Computed values

- gadolinium oxide (space group R-3c), for T = 600 K: r2SCAN meta-GGA frequency ω at which the normalized cumulative κL of 100 nm grains reaches 50% 67 cm⁻¹, frequency ω at which the normalized cumulative κL of 100 nm grains reaches 90% 164 cm⁻¹
- Ba3Ag2Zn2P4 (space group P-3m1), for T = 300 K: r2SCAN+rVV10 frequency ω at which the normalized cumulative κL of 100 nm grains reaches 50% 64 cm⁻¹, frequency ω at which the normalized cumulative κL of 100 nm grains reaches 90% 262 cm⁻¹
- ThSe3 (space group P21/m), at 600 K: r2SCAN+rVV10 frequency ω at which the normalized cumulative κL of 100 nm grains reaches 50% 36 cm⁻¹, frequency ω at which the normalized cumulative κL of 100 nm grains reaches 90% 120 cm⁻¹
- Ba4Sn3O10 (space group I4/mmm), at 600 K: r2SCAN meta-GGA frequency ω at which the normalized cumulative κL of 100 nm grains reaches 50% 81 cm⁻¹, frequency ω at which the normalized cumulative κL of 100 nm grains reaches 90% 309 cm⁻¹
- CoMn2TiO6 (space group R3), for T = 300 K: r2SCAN+U frequency ω at which the normalized cumulative κL of 100 nm grains reaches 50% 103 cm⁻¹, frequency ω at which the normalized cumulative κL of 100 nm grains reaches 90% 234 cm⁻¹
- Cu3VTe2Se2 (space group Cmm2), for T = 600 K: r2SCAN meta-GGA frequency ω at which the normalized cumulative κL of 100 nm grains reaches 50% 41 cm⁻¹, frequency ω at which the normalized cumulative κL of 100 nm grains reaches 90% 79 cm⁻¹
- V8N (space group P42/mnm), for T = 600 K: r2SCAN meta-GGA frequency ω at which the normalized cumulative κL of 100 nm grains reaches 50% 154 cm⁻¹, frequency ω at which the normalized cumulative κL of 100 nm grains reaches 90% 236 cm⁻¹
- PdF2-type magnesium fluoride, for T = 300 K: r2SCAN meta-GGA frequency ω at which the normalized cumulative κL of 100 nm grains reaches 50% 156 cm⁻¹, frequency ω at which the normalized cumulative κL of 100 nm grains reaches 90% 367 cm⁻¹